{"formula": "hexagonal niobium disilicide", "sg": "P6₂22", "case": "niobium-site tin, rich limits from the elemental reference phases or the onset of spontaneous vacancy formation, neglecting secondary compound phases", "xc": "DFT (r2SCAN)", "remark": "not checked against measurements", "solution energy of Sn under Nb-rich conditions, relative to bulk Sn [eV]": 5.50, "solution energy of Sn under Si-rich conditions, relative to bulk Sn [eV]": 3.89}
{"formula": "an extra Rh atom in amorphous Ga2O3", "case": "charge +2, Fermi level at mid-gap, mean over cells' lowest sites", "xc": "DFT (r2SCAN)", "remark": "not checked against measurements; a learned potential made the glass", "solution energy relative to bulk Rh [eV]": 0.44, "solution energy referenced to the isolated Rh atom [eV]": -4.97}
{"formula": "an extra Ni atom in hydrogenated amorphous silicon carbonitride (SiCN:H) with 21% H", "case": "charge -1, Fermi level at mid-gap, mean over cells' lowest sites", "xc": "PBEsol on r²SCAN geometries", "remark": "not checked against measurements; the glass is a bond-switching model; the guest binds to a flaw of the glass in some cells; the glass settled further in some cells", "solution energy relative to bulk Ni [eV]": 0.86, "solution energy referenced to the isolated Ni atom [eV]": -4.60}
{"formula": "TiSi", "sg": "Pnma", "case": "Sb on Si's site, rich limits set by the pure elements or spontaneous vacancies, ignoring other compounds", "xc": "RPBE on r²SCAN geometries", "remark": "not checked against measurements", "solution energy of Sb under Ti-rich conditions, relative to bulk Sb [eV]": 0.47, "solution energy of Sb under Si-rich conditions, relative to bulk Sb [eV]": 1.95}
{"formula": "TaN", "sg": "P-6m2", "case": "Mn on N's site, rich limits set by the pure elements or spontaneous vacancies, ignoring other compounds", "xc": "PBEsol on r²SCAN geometries", "remark": "not checked against measurements", "solution energy of Mn under Ta-rich conditions, relative to bulk Mn [eV]": 5.30, "solution energy of Mn under N-rich conditions, relative to bulk Mn [eV]": 7.97}
{"formula": "Ni2Si", "sg": "Pnma", "case": "W on Si's site, rich limits set by the pure elements or spontaneous vacancies, ignoring other compounds", "xc": "PBEsol on r²SCAN geometries", "remark": "not checked against measurements", "solution energy of W under Ni-rich conditions, relative to bulk W [eV]": 1.12, "solution energy of W under Si-rich conditions, relative to bulk W [eV]": 3.00}
{"formula": "added Zr atom in a-SiN:H (H content 20 at.%)", "case": "+2 charge state, Fermi level at the middle of the gap, averaged over supercells using the most stable site in each", "xc": "HSE06 on r²SCAN geometries", "remark": "not checked against measurements; the glass is a bond-switching model", "solution energy referenced to the isolated Zr atom [eV]": -5.61}
{"formula": "cubic trinickel silicide", "sg": "Pm3̄m", "case": "silicon-site cobalt, rich limits from the elemental reference phases or the onset of spontaneous vacancy formation, neglecting secondary compound phases", "xc": "optB86b-vdW on r²SCAN geometries", "remark": "not checked against measurements", "solution energy of Co under Ni-rich conditions, relative to bulk Co [eV]": 0.63, "solution energy of Co under Si-rich conditions, relative to bulk Co [eV]": 2.44}